Calculated properties

formula	space group	functional	lowest direct band-to-band transition energy minus band gap in DD-r2SCANH [eV]
MgSiO₃	C2/m, #12	DD-r²SCANH	0.05